According to HSE06//r2SCAN+rVV10, m-HfO₂(1̄11) with 2.3 terminal and 2.3 bridging OH nm⁻², after Br substitution of 0.8 OH nm⁻² (surface unit cell of 1.31 nm²) has a shift of the vacuum level from the unmodified surface, relative to the potential deep in the slab of -0.15 eV. According to r2SCAN+rVV10, Si(100)-(2×1):H (one H on each dimer atom) after adsorbing 1.7 HCl per nm² (surface unit cell of 1.18 nm²) (remark: a rebuilt layer, which a real surface needn't reach; this method missed its lab check on level shifts) has a shift of the vacuum level from the unmodified surface, relative to the potential deep in the slab of 0.38 eV. At the r2SCAN+rVV10 level, initially bare AlN(10-10), after adsorbing 6.5 HF per nm² (0.93 nm² cell) shows a shift of the vacuum level from the unmodified surface, relative to the potential deep in the slab of 2.24 eV. According to r2SCAN+rVV10, β-Si3N4(0001) with 6.0 NH2 and 6.0 NH per nm², after replacing 6.0 NH2 per nm² by F (1.50 nm² cell) has a shift of the vacuum level from the unmodified surface, relative to the potential deep in the slab of 2.04 eV.